Computed values

RPBE//r2SCAN+rVV10 gives the reaction N2H4(g) + H* → N2H3* + H2(g) (exchange with a surface group; the molecule's H atom bonds to the surface group's H atom, and the rest of the molecule stays on the surface) at a surface Al atom on otherwise clean AlN(10-10) (1.23 nm² cell) (remark: not checked against measurements; a higher saddle may lie on the way; the barrier may be largely the molecule's release from another site; the saddle covers only a later part of the step; the saddle covers only part of the step; the saddle may be that of another motion) an Ea,rev (from adsorbed products) of 0.04 eV.
DD-PBE0 on HSE06 geometries predicts that the In-Cu pair (InZn–CuZn) in wurtzite zinc oxide (charge +1, spin 1/2, about C1 symmetry, nucleus: Zn with 4 O at 1.94 to 2.00 Å, 3.34 Å from the atom with the most spin) (remark: the isotropic part lacks core polarization) has an isotropic part of the zinc-67 hyperfine coupling of -1.85 MHz and a ⁶⁷Zn dipolar hyperfine coupling T (A∥ = a_iso + 2T) of 0.18 MHz.
r2SCAN+rVV10 gives a free-standing h-BN monolayer with one N vacancy and one F atom on its surface (at the permeation transition state, relaxed defect with two inequivalent sides, one labeled upper) a perpendicular height above the median plane of the sheet of -0.02 angstrom, an AIM atomic charge q(F) of -0.89 e, an on-site magnetic moment of F within the PAW radius of 0.00 μ_B, a distance d(F–B) from the guest F to the sheet's closest B of 1.40 angstrom, a largest shift in position of a sheet atom of 0.76 angstrom and a strain energy of the sheet of 2.25 eV.
hybrid DFT (HSE06) predicts that V_O–2H complex near the interface of a-HfO₂ on a-SiO₂ (in the amorphous HfO₂, 1.2 Å away from interface 1) (remark: one site in one model; the passivant doesn't stay bonded at the defect; this method missed its lab check) has a trap energy ET − EV for the +4/+2 transition, with respect to the a-HfO₂ valence band of 2.84 eV.
DD-PBE0 on HSE06 geometries gives interstitial Rh in 4H-SiC (P63mc) (4H polytype, charge +1, spin 1, about C3v symmetry, nucleus: Si with 4 C at 1.85 to 1.88 Å, 4.0 Å from the atom with the most spin, mean of 3 alike) (remark: the ground state is unsure; the isotropic part lacks core polarization) an isotropic part of the ²⁹Si hyperfine tensor of -28.6 MHz and an axial component b of the ²⁹Si hyperfine tensor (A∥ = a + 2b) of -3.41 MHz.
RPBE//r2SCAN+rVV10 predicts that the etch step (*O)2SiF2 + F(g) → (*O)SiF3 + *O• (F• breaking the Si-O back bond, from the Si side) on α-quartz SiO2(0001) with 9.7 F per nm² (1.44 nm² cell) (remark: r2SCAN+rVV10 missed its lab check on barriers; semilocal DFT tends to lower or remove radicals' barriers) has a reaction barrier with respect to the adsorbed reactant of 0.19 eV, an energy of the TS referenced to the separated reactants of 0.10 eV and an energy barrier for the back reaction of 0.62 eV.
DD-r2SCAN predicts that the P-C pair (PSi–CN) in sinoite (disilicon dinitride oxide) (most stable configuration of each charge state) (remark: not checked against measurements) has a P_min (q = 0), lowest principal value of the elastic dipole tensor Pij (P > 0 for expansion) of -4.4 eV, a second-largest principal component of the elastic dipole tensor for charge state 0 (positive if the defect expands the lattice) of -0.2 eV and an elastic dipole tensor, max. principal value (q = 0, > 0 for expansion) of 1.6 eV.
optB88-vdW on rev-vdW-DF2 geometries gives an ordered monolayer of the sulfonic acid C8H18O3S (R-SO3H → RSO3* + ½ H2, R = octyl) on clean tantalum (110) surface (4.35 molecules/nm², 1 per cell) (remark: not checked against measurements) a reaction energy per molecule relative to the uncoated surface and gas-phase molecules (negative = favorable) of -3.45 eV.
HSE06 on r2SCAN geometries (VASP) gives O on As's site at the coherent twin boundary on (111) in cubic boron arsenide (F4̄3m) (rotation-type twin, total supercell charge +1) (remark: not checked against measurements; uncertain by about 0.005 eV from the potential step across the fault) a dopant segregation energy at the site closest to the fault plane, taken from the side of the polar fault with the lower dopant energy, negative values meaning segregation is favored of 0.012 eV.
r2SCAN+rVV10 gives a bilayer of GaSe-type GaInS2 (S-Ga-In-S from the bottom) on PtSe2 with its upper layer shifted 1/6 of the cell's long diagonal from AbC CaaC stacking (sites lettered from the bottom, anions in capitals, strained to a common lattice, AbC AbbA is at 1/3) (remark: not checked against measurements) an energy relative to AbC AbbA stacking of 51.40 meV per unit cell, an interlayer spacing d (between the facing atomic planes) of 3.538 angstrom and an electrostatic potential jump from the vacuum below to the vacuum above of -329.3 mV.
DFT (r2SCAN) gives migration of Re atoms through the bulk molybdenum lattice (remark: this method missed its lab check) an energy of Re in the substitutional position above its ground-state configuration there of 0.00 eV and a ΔE(Re_Mo–V_Mo) vs. the lowest-energy Re configuration there of 2.89 eV.
HISS gives the O interstitial at the SiO₂/Si₀.₇₅Ge₀.₂₅(001) interface (Si₀.₇₅Ge₀.₂₅ strained to Si) (8.5 Å into the Si0.75Ge0.25 from interface 1, bonded to 2 Si at charge 0) (remark: one site in one model; shallow levels aren't counted) a stable charge from the valence band maximum to the conduction band minimum of Si₀.₇₅Ge₀.₂₅ of 0.00 e.
PBE0-D3(BJ)/SMD//B3LYP-D4 predicts that the wet chemical oxidation of the Si-Si bond of SiH₂(SiH₃)-SiH₃ (Si cluster model) with aqueous H₂O₂ (cluster-continuum, 1 added explicit waters, etchant at 1 M, stepwise oxidative path) (remark: this method missed its lab check) has a Gibbs free energy barrier at 25 °C (largest rise from the reactants or any preceding minimum) of 139.0 kJ/mol and a common logarithm of the transition-state theory (TST) rate per bond per second in 1 molar etchant at 25 °C of -11.6.
r2SCAN+rVV10 gives a gain peak (mostly the antisymmetric deformation of CH3 bonded to Si) in the infrared difference spectrum (after less before, reacting groups only, field normal to the surface, 20 cm-1 line width) of the step N-H* + SiMe3(NMe2) → N-SiMe3* + HNMe2 on NH₂/H-terminated GaN(101̄0) (one NH₂ on each surface Ga, one H on each surface N) (1.0 nm² supercell) (remark: the product may have lower forms) a harmonic vibrational frequency of 1453 cm^-1.
DFT (r2SCAN) gives Si diffusion by exchange with a vacancy in hexagonal AlCTa₂ (P6₃/mmc) (substituting for Al, as a complex with a vacant Al site) (remark: this method missed its lab check) a Q at fixed vacancy concentration of 0.51 eV.
HSE06 on r2SCAN geometries predicts that the recoil ejection of Si(NH3) from the surface of β-Si3N4(0001) with 6.0 NH2 and 6.0 NH per nm², then modified (added HCl: 0.7 per nm²) (kick along the outward normal to the group Si(NH3) as a whole, which has 3 Si-N bonds to the surface and whose Si lies 2.70 Å below the highest atom, 1.50 nm² cell at 0 K) (remark: not checked against measurements) has an energy required to fully detach neutral Si(NH₃) without re-optimisation of either fragment of 16.48 eV.
DFT (r2SCAN) gives orthorhombic dimolybdenum carbide (Pbcn) (ζ-Fe₂N structure, a < c < b, shear along [001] on (010), remaining stresses relaxed to zero) (remark: past the first instability in r2SCAN) a d(Mo–C) of the most stretched bond at shear strain γ = 21% of 2.273 angstrom and a d(Mo–C) of the most stretched bond at shear strain γ = 21.9% of 2.276 angstrom.
LAK on r2SCAN geometries predicts that an O atom (bonded to 1 Ga and 2 Zn; to 2 Ga and 2 Zn without the defect; 1.92 Å from the defect) at an O vacancy (charge +2; the missing O was bonded to 1 Ga and 3 Zn; nearest metals Zn at 2.3 Å, Zn at 2.4 Å, Zn at 2.7 Å, Ga at 3.0 Å and Ga at 3.5 Å) in amorphous gallium zinc oxide with an atomic Ga:Zn ratio of 1:2 (remark: such values missed their lab check; a learned potential made the glass) has a ¹⁷O quadrupole coupling constant (C_Q) of 4.54 MHz.
rev-vdW-DF2 gives an ordered monolayer of the carboxylic acid C19H38O2 (R-COOH → RCOO* + ½ H2, R = octadecyl) on clean rhenium (0001) surface (3.81 molecules/nm², 1 per cell) a n(gauche) for the tail bonds of 0 per cell, a mean molecule–substrate bond count of 2 per molecule and an average distance from the adsorbate's O to the surface Re atoms it is bonded to of 2.14 angstrom.
LC-ωPBE-D3(BJ)/SMD//B3LYP-D4 gives cleavage of the Si–C bond in Si(OH)F₂-CH₃, a molecular model of low-k organosilicate glass, by aqueous H₃PO₄ (1 M etchant, 3 more waters treated explicitly, associative channel) (remark: this method missed its lab check) a complexation free energy at 25 °C (reactant complex minus separated reactants) of 20.2 kJ/mol, a Gibbs free energy change at 25 °C from the separated reactants to transition state 1 (Si-O bond-forming step) of 48.1 kJ/mol, a relative Gibbs energy of the intermediate adduct (25 °C, separated reactants taken as zero) of 39.6 kJ/mol, a G_rel of TS2 (Si–C scission + 2 H transfers, 25 °C, zero at isolated reactants) of 164.3 kJ/mol and a ΔG of the product complex vs. separated reactants (25 °C) of -43.9 kJ/mol.
DFT (r2SCAN) gives an In atom (with a share of the trapped electrons; neighbours O at 2.15, 2.17, 2.20, 2.21 and 2.39 Å; nearest metal In at 2.87 Å; 6.51 Å from the defect) at interstitial H (charge -1; as a hydroxyl; nearest metals Ga at 2.4 Å, Ga at 2.4 Å, In at 3.0 Å, In at 3.0 Å and Zn at 3.3 Å) in amorphous In-Ga-Zn oxide (In:Ga:Zn = 3:1:1) (remark: a learned potential made the glass; metals trap two of the electrons, and in HSE06 such forms are almost never as stable as charge +1; includes a lasting rearrangement of the glass) an increase in s-electron count within the atomic sphere relative to the same atom without the defect of 0.05.
r2SCAN ΔSCF on r2SCAN+rVV10 geometries gives a Cl atom (in Cl4Hf; bonded to Hf; Cl-Hf 2.34 Å; one of 2 alike) of reacted HfCl4 (turned into Cl4H2HfS (with H2S from the slab, on S and Zn)) on zinc-blende ZnS(110) with a monolayer of H₂S (one per top-layer Zn) that is one-third dissociated to SH and H (adsorbed at an areal density of 0.82/nm²) (remark: its lab check passed, but had no case like this; the surface is metastable, as it has a lower form; other products may be lower) a Cl 2p3/2 BE (vs. E_vac of the adsorbate-free surface, one-point calibration to experiment) of 203.60 eV.
HSE06 on r2SCAN geometries predicts that a Ga atom (bonded to 5 O; 3.81 Å from the defect) at an O vacancy with one H 3.7 Å away (charge -1; as H on metal; the missing O was bonded to 1 In, 1 Ga and 1 Zn; the metals nearest to the vacant site are In at 2.2 Å, In at 2.6 Å, Ga at 3.3 Å, Zn at 3.6 Å and Ga at 3.8 Å) in a-In–Ga–Zn–O with cation ratio In:Ga:Zn = 2:1:1 (remark: such values missed their lab check; a learned potential made the glass; it may ionize in a larger cell; metals trap two of the electrons, and in HSE06 such forms are almost never as stable as charge +1; includes a lasting rearrangement of the glass) has a ⁷¹Ga quadrupolar coupling constant C_Q of 12.6 MHz.
DD-r2SCAN gives substitutional Au (AuC) in diamond (carbon) (overall spin moment 2 μB when the defect charge is -1, 1 μB when it is -2) an E(-1/-2) - E_VBM of 4.80 eV and an E_CBM - E(-1/-2) of 0.79 eV.
PBE0-D3(BJ)/SMD//B3LYP-D4 gives the aqueous oxidation of the Ge-Ge bond of GeH(GeH3)(OH)-GeH3 (a cluster model of germanium) by H2O2 with NH3 (3 further explicit waters, etchant at 1 mol/L, its parts already together, one-step oxidation) (remark: this method missed its lab check; ωB97M-V's barriers for Ge and SiGe are far above those from measured etch rates) a Gibbs free energy barrier at 25 °C (largest rise from the reactants or any preceding minimum) of 99.1 kJ/mol and a log10 of the Eyring rate constant per bond (s⁻¹) at 25 °C and 1 M preassociated etchant of -4.6.
DFT (r2SCAN) predicts that a regular Si-Si bond with added H and F near the interface of Si4O5N2 on Si(001) (in the silicon, 1.0 Å away from interface 1) (remark: one site in one model; shallow levels aren't counted) has a charge state of lowest formation energy over the whole Si band gap of 0.00 e.
ωB97M-V/SMD//B3LYP-D4 predicts that the aqueous cleavage of the Zn-O bond of Zn(OH)(H2O)2-OZn(OH)(H2O)2 (a cluster model of an oxide of In, Ga, Zn or Sn, such as IGZO or ITO) by two HF (3 further explicit waters, etchant at 1 mol/L, its parts already together, a path on which the metal first binds the new group) (remark: this method missed its lab check; includes the metal's uptake of water; the metal may hold too few waters; forms with a further bridge, which can be much lower, were left out) has a relative electronic energy of the pre-reactive complex (separated reactants set to zero) of -155.7 kJ/mol, a ΔEel(TS2, Zn–F formation) vs. separated reactants of -143.7 kJ/mol, an electronic energy ΔE of intermediate 2 measured from the isolated reactants, with the bond retained and a new non-aqua ligand on the metal of -165.0 kJ/mol and a third-step (H transfer) transition-state electronic energy relative to the reactants at infinite separation of -118.9 kJ/mol.
r2SCAN+rVV10 predicts that the band of the antisymmetric Rh-O stretch of O bonded to three Rh (2 modes per cell) at the reacting site after the step OMe* → O* + CH3* (earlier: OMe is adsorbed alone) on pristine Rh(111) (1.0 nm² supercell) (remark: not checked against measurements; the product may have lower forms) has an absolute IR intensity A per cell (E-field perpendicular to the surface) of 0.0 km/mol.
HSE06-D3(BJ)//r2SCAN+rVV10 predicts that the reaction O-H* + (O)2Zr(C5H5)(NMe2)* → (O)3Zr(C5H5)* + HNMe2 (later ligand exchange; following O-H* + ZrCp(NMe2)3 → O-Zr(C5H5)(NMe2)2* + HNMe2 and then O-H* + O-Zr(C5H5)(NMe2)2* → (O)2Zr(C5H5)(NMe2)* + HNMe2; the grafted Zr is bonded to three O of the surface) on hydroxylated α-Al₂O₃(0001) slab carrying 15.3 bridging OH groups per square nanometre (1.37 nm² surface cell) (remark: r2SCAN+rVV10 missed its lab check on barriers; a higher saddle may lie on the way; the proton has already passed before the step; the saddle may be that of another motion; the starting fragment isn't quite the equation's) has an activation energy of 0.72 eV, an Ea,rev (from adsorbed products) of 0.10 eV and an overall Ea (max. rise from any state to a later state, incl. desorption) of 1.08 eV.
optB88-vdW//rev-vdW-DF2 gives the reaction Al(CH3CH(CH2)CH3)I* → Al(CH3CH(CH2)CH3)* + I* on Al/Cu-terminated θ-CuAl2(101) (remark: the same calculation in rev-vdW-DF2 missed its lab check) an Ea from the adsorbed reactant of 0.32 eV.
DFT (r2SCAN) predicts that an O atom (bonded to 1 Ga and 3 Zn; to 1 Ga and 2 Zn without the defect; 3.35 Å from the defect) at interstitial H (charge +1; as a hydroxyl; nearest metals Zn at 2.3 Å, Zn at 2.4 Å, Zn at 2.5 Å, Zn at 2.6 Å and In at 2.8 Å) in a-In–Ga–Zn–O with cation ratio In:Ga:Zn = 1:3:6 (remark: such values missed their lab check; a learned potential made the glass; includes a lasting rearrangement of the glass) has a ¹⁷O quadrupole coupling constant (C_Q) of 2.47 MHz and an EFG asymmetry parameter η of 0.61.
DD-RSH-CAM gives a substitutional Ti impurity at the Ge site (TiGe) in triclinic Ge₄SSe₃ (P1̄) (ordered alloy, Wyckoff position 2i with 1 S and 2 Se neighbors at an average distance of 2.53 Å) (remark: unreliable, as a larger cell changes the relaxation energy greatly; this method missed its lab check on levels) a structural relaxation energy after a defect of charge +1 captures an electron of 0.21 eV and an average vibrational quantum for electron capture by a centre of charge +1 of 28 meV.